Simulation summary

Calculations on B-doped diamond (C) with N_B = 10^19.6 cm⁻³ and T_growth = 1700 °C with HSE (25% exact exchange, 33% in cubic BN) defect energies in mass action yield a log10 of the holes per cm³ of 18.03, a log10 of the solubility per cm³ of 19.82 and a supersaturation of -0.161 eV.
Calculations on an AcInGe(103) slab (Imma) with r2SCAN meta-GGA yield a work function of 3.81 eV.
Calculations on an ordered Mg₀.₅Cd₀.₅(001) slab (Pmma) with DFT (PBE) yield a surface energy of 0.52 J/m².
With r2SCAN+rVV10, we obtain for a CuCdI₃(101̄2) slab (P3̄1m) a surface energy of 0.21 J/m².
Calculations on strained GaIn[Co(CN)₆]2 (ε = +1%) with r2SCAN-D4 yield a density of 1.92 g/cm³ and a largest sphere that fits of 3.74 Å.
Calculations on GaHfTe (P4/nmm) with r2SCAN+rVV10 yield a magnetic moment of 0.00 μB per atom.
Calculations on CoSi2 on Si, type B, doped to 3 × 10²⁰ cm⁻³ with DFT (PBEsol) yield a work of separation of 3.14 J/m².
With VASP (PBEsol), we obtain for Nb-doped (10^20.46 cm⁻³) WS₂ alloyed with 5% MoS₂ and grown at 1000 °C with an anion share of 0.7 (remark: an upper limit) a log10 of the compensating charge per cm³ of 12.
With r2SCAN+rVV10, we obtain for SrPd₃S₄ (Pm3̄n) a magnetic moment of 0.00 μB per atom.
Calculations on SrPt₃ (R3̄m) with r2SCAN meta-GGA yield a density of 14.49 g/cm³, an energy above competing phases of -1 meV/atom, a cohesive energy of 5.49 eV/atom and a states at Fermi level of 0.54 per eV per atom.
With r2SCAN meta-GGA, we obtain for CePdBi₂ (P4/nmm) a largest atomic moment of 1.00 μB, a magnetisation of 0.00 T, a size of the spin polarisation at Fermi level of 0.0 % and a lead of parallel spins over the best other order of -9 meV per magnetic atom.
Calculations on rhombohedral BiAlO₃ (R3c) with r2SCAN+rVV10 yield a formation energy of -2.34 eV per atom.